{"formula": "Al₃BAs₃Sb", "sg": "Amm2, no. 38", "xc": "MACE-MPA-0 (machine-learned potential)", "shear modulus (Hill average) [GPa]": 32.65, "Young's modulus (Hill average) [GPa]": 85.75, "Poisson's ratio (Hill average)": 0.313, "Vickers hardness (empirical estimate) [GPa]": 4.930, "longitudinal speed of sound in a polycrystal [km/s]": 5.414, "transverse speed of sound in a polycrystal [km/s]": 2.823}
{"formula": "Hf₄Ru₅Li", "sg": "P4/mmm, no. 123", "xc": "DFT (r2SCAN)", "shear modulus (Hill average) [GPa]": 74.23, "Young's modulus (Hill average) [GPa]": 195.2, "elastic constant C11 [GPa]": 345.2, "elastic constant C12 [GPa]": 106.6, "elastic constant C13 [GPa]": 95.68, "elastic constant C33 [GPa]": 302.4}
{"formula": "KLuS2", "sg": "R-3m", "xc": "CHGNet 0.3.0 (machine-learned potential)", "shear modulus (Hill average) [GPa]": 16.82, "Young's modulus (Hill average) [GPa]": 44.21, "elastic constant C11 [GPa]": 65.98, "elastic constant C12 [GPa]": 26.23, "elastic constant C13 [GPa]": 28.70, "elastic constant C33 [GPa]": 57.98}
{"formula": "AuRhO₂", "sg": "P6₃/mmc, no. 194", "xc": "SevenNet-0 (machine-learned potential)", "shear modulus (Hill average) [GPa]": 28.94, "Young's modulus (Hill average) [GPa]": 81.84, "elastic constant C11 [GPa]": 169.3, "elastic constant C12 [GPa]": 122.8, "elastic constant C13 [GPa]": 159.7, "elastic constant C33 [GPa]": 331.0}
{"formula": "In₃GaAs₃Sb", "sg": "Amm2, no. 38", "xc": "DFT (r2SCAN)", "shear modulus (Hill average) [GPa]": 29.31, "Young's modulus (Hill average) [GPa]": 74.75, "Poisson's ratio (Hill average)": 0.275, "Vickers hardness (empirical estimate) [GPa]": 4.426, "longitudinal speed of sound in a polycrystal [km/s]": 4.137, "transverse speed of sound in a polycrystal [km/s]": 2.304}
{"formula": "YIn3C3", "sg": "P63/mmc", "xc": "PET-OMat-S (machine-learned potential)", "shear modulus (Hill average) [GPa]": 68.48, "Young's modulus (Hill average) [GPa]": 168.9, "elastic constant C11 [GPa]": 227.4, "elastic constant C12 [GPa]": 78.00, "elastic constant C13 [GPa]": 50.62, "elastic constant C33 [GPa]": 159.3}
{"formula": "TaRhCoHg", "sg": "I-4m2", "xc": "SevenNet-0 (machine-learned potential)", "remark": "doubtful: it relaxed to a cell whose proportions differ from the given one's by over 8%", "shear modulus (Hill average) [GPa]": 18.94, "Young's modulus (Hill average) [GPa]": 55.13, "elastic constant C11 [GPa]": 256.2, "elastic constant C12 [GPa]": 155.4, "elastic constant C13 [GPa]": 206.9, "elastic constant C33 [GPa]": 211.2}
{"formula": "In₈As₇Sb", "sg": "P4̄m2, no. 115", "xc": "SevenNet-0 (machine-learned potential)", "shear modulus (Hill average) [GPa]": 14.79, "Young's modulus (Hill average) [GPa]": 39.48, "elastic constant C11 [GPa]": 60.80, "elastic constant C12 [GPa]": 27.44, "elastic constant C13 [GPa]": 31.23, "elastic constant C33 [GPa]": 56.01}
{"formula": "Ba₄CaO₅", "sg": "I4/m, no. 87", "case": "at the lattice parameters of Sr₄CaO₅", "xc": "DFT (PBEsol)", "shear modulus (Hill average) [GPa]": 46.05, "Young's modulus (Hill average) [GPa]": 122.1, "elastic constant C11 [GPa]": 257.2, "elastic constant C12 [GPa]": 107.2, "elastic constant C13 [GPa]": 56.16}
{"formula": "BaRh₃Cd₂", "sg": "P6/mmm, no. 191", "xc": "PET-OMAD-S (machine-learned potential)", "shear modulus (Hill average) [GPa]": 49.54, "Young's modulus (Hill average) [GPa]": 128.9, "elastic constant C11 [GPa]": 156.3, "elastic constant C12 [GPa]": 69.63, "elastic constant C13 [GPa]": 78.18, "elastic constant C33 [GPa]": 225.0}
{"formula": "ScHfTi2N4", "sg": "P2/m", "xc": "PET-OMat-S (machine-learned potential)", "shear modulus (Hill average) [GPa]": 160.1, "Young's modulus (Hill average) [GPa]": 393.2, "Poisson's ratio (Hill average)": 0.229, "longitudinal speed of sound in a polycrystal [km/s]": 7.858, "transverse speed of sound in a polycrystal [km/s]": 4.662, "elastic Debye temperature [K]": 700.3}
{"formula": "rhombohedral Al₄C₃", "sg": "R3̄m, no. 166", "xc": "DFT (r2SCAN)", "shear modulus (Hill average) [GPa]": 124.3, "Young's modulus (Hill average) [GPa]": 300.6, "elastic constant C11 [GPa]": 351.2, "elastic constant C12 [GPa]": 119.7, "elastic constant C13 [GPa]": 54.35}